Calculated properties

Compound  Symmetry  Case  Theory  Remark  Formation energy [eV]
tetragonal BeAl₂Te₄  I4̄, No. 82  neutral Al-site vacancy (VAl) (site 2 of 2), 35-atom cell, from the pure elements  r2SCAN+D3(BJ)  -  2.83
trigonal RbNaPtF₆  P312, No. 149  neutral F interstitial (Fᵢ), 27-atom cell, from the pure elements  MS-B86bl  doubtful: it includes the strain energy of another functional's geometry  0.62
rhombohedral CsZn₂BO₃Cl₂  R32, No. 155  neutral B interstitial (Bᵢ), 36-atom cell, from the pure elements  PET-OMat-S (machine-learned potential)  -  3.15
monoclinic CsRbHOCl  Cm, No. 8  neutral Cl-site vacancy (VCl), 30-atom cell, from the pure elements  PBEsol  -  4.35
monoclinic HfSbTe  C2/m, No. 12  neutral Te-site vacancy (VTe), 30-atom cell, from the pure elements  PBEsol  -  3.17
LaPd6Cu6  C2/m  neutral Pd vacancy (site 1 of 3), 26-atom cell, from the pure elements  r2SCAN  -  1.37
Sc2Pd2Pb  P4/mbm  neutral Pb vacancy, 30-atom cell, from the pure elements  PBEsol  -  2.26
orthorhombic In₂Ga₄AlSb₇  Imm2, No. 44  neutral Ga-on-In antisite (GaIn), 28-atom cell, from the pure elements  HSE06  doubtful: it includes the strain energy of another functional's geometry  -0.08
CrMn5Fe2  I4/mmm  neutral Fe-on-Mn antisite (next to 4 Fe and 8 Mn), 32-atom cell, from the pure elements  r2SCAN  doubtful: the cell may not be fully relaxed  -0.35
tetragonal CaIr₂Sn₂  P4/nmm, No. 129  neutral Ir-site vacancy (VIr) (4-fold site), 30-atom cell, from the pure elements  PET-OMat-S (machine-learned potential)  -  0.39
triclinic W₃MoS₃Te₅  P1, No. 1  neutral S-site vacancy (VS) (site 1 of 3), 24-atom cell, from the pure elements  rev-vdW-DF2  doubtful: it includes the strain energy of another functional's geometry  3.75
cubic CoPtSi  F4̄3m, No. 216  neutral Co-site vacancy (VCo), 24-atom cell, from the pure elements  MS-B86bl  -  1.33
monoclinic Pb₄Cd₃SnSe₈  Pm, No. 6  neutral Pb-site vacancy (VPb) (site 3 of 4), 32-atom cell, from the pure elements  PBEsol  -  1.70
Cd6S5Se  R3  neutral S interstitial, 24-atom cell, from the pure elements  r2SCAN+D3(BJ)-ATM  -  1.27
tetragonal Sr₂MgPd₄Si₃  P4̄m2, No. 115  neutral Si-on-Pd antisite (SiPd) (site 1 of 3), 40-atom cell, from the pure elements  SevenNet-l3i5 (machine-learned potential)  -  0.93
tetragonal Sc₃Pd₂Ni  P4/mmm, No. 123  neutral Ni-site vacancy (VNi), 24-atom cell, from the pure elements  r2SCAN+rVV10  -  1.46
CuPt-ordered Ga₂PAs  R3m, No. 160  neutral Ga-on-As antisite (GaAs), 28-atom cell, from the pure elements  r2SCAN  -  2.55
tetragonal Ca₂MnPd₃As₄  P4̄m2, No. 115  neutral Pd-on-As antisite (PdAs) (site 2 of 3), 30-atom cell, from the pure elements  r2SCAN+rVV10  doubtful: it includes the strain energy of another functional's geometry  0.40
monoclinic SnPtO₄  P2/m, No. 10  neutral Sn-site vacancy (VSn), 24-atom cell, from the pure elements  r2SCAN  doubtful: it includes the strain energy of another functional's geometry  9.00
tetragonal Zr₄Ru  I4/m, No. 87  neutral Ru-site vacancy (VRu), 25-atom cell, Ru-rich  PBEsol  -  2.02
tetragonal MgSc₂Zn  P4mm, No. 99  neutral Zn-site vacancy (VZn), 32-atom cell, from the pure elements  r2SCAN  -  1.39
monoclinic Li₂YScSe₄  P2/m, No. 10  neutral Y-on-Li antisite (YLi) (site 2 of 2), 32-atom cell, from the pure elements  PBEsol  -  -0.89
rhombohedral Ga₄Al₃Sb₇  R3, No. 146  neutral Al-site vacancy (VAl), 28-atom cell, from the pure elements  SevenNet-l3i5 (machine-learned potential)  -  1.25
orthorhombic Ni₅Cu₇  Pmm2, No. 25  neutral Ni-site vacancy (VNi) (site 2 of 5), 48-atom cell, Ni-rich  r2SCAN+rVV10  doubtful: it includes the strain energy of another functional's geometry  1.26
hexagonal La₃ZrSb₅  P6₃/mcm, No. 193  neutral Sb-site vacancy (VSb) (7-fold site), 36-atom cell, from the pure elements  PET-OMAD-S (machine-learned potential)  -  1.96
NaSeAsS  Cc  neutral O interstitial, 32-atom cell, from the pure elements  HSE06  -  -0.58
Ba2CuGa7  P4mm  neutral Ba vacancy (next to 4 Cu and 12 Ga), 30-atom cell, from the pure elements  r2SCAN  -  3.54
hexagonal YNi₂Zn₃  P6/mmm, No. 191  neutral Zn-on-Y antisite (ZnY), 36-atom cell, from the pure elements  MACE-MPA-0 (machine-learned potential)  -  2.10
Zn7Al  C2/m  neutral Zn vacancy (next to 4 Al and 8 Zn), 32-atom cell, Al-rich  r2SCAN+D3(BJ)  doubtful  0.44
KRb4I5  Immm, no. 71  neutral K-on-Rb antisite defect (site 2 of 2), relative to the pure elements, supercell of 30 atoms  PBEsol  -  0.05
Ge2Si3C3  Amm2  neutral Si-on-C antisite (site 2 of 2), 32-atom cell, from the pure elements  PET-OMat-S (machine-learned potential)  -  0.53
hexagonal Mg₁₄CrGa  P6̄m2, No. 187  neutral Ga interstitial (Gaᵢ), 32-atom cell, from the pure elements  r2SCAN  doubtful: it includes the strain energy of another functional's geometry  1.42